{"formula": "TiNbO4", "sg": "C2/m", "xc": "r²SCAN+U", "Bader partial charge averaged over Ti sites [e]": 2.12, "Bader partial charge averaged over Nb sites [e]": 2.83, "Bader partial charge averaged over O sites [e]": -1.24}
{"formula": "C22H36CdN6O10S4", "sg": "P-1", "xc": "r²SCAN+rVV10", "closest H–C contact distance [Å]": 1.08, "closest N–O contact distance [Å]": 1.24, "closest N–C contact distance [Å]": 1.32, "closest C–O contact distance [Å]": 1.42, "closest C–S contact distance [Å]": 1.69, "closest Cd–O contact distance [Å]": 2.39}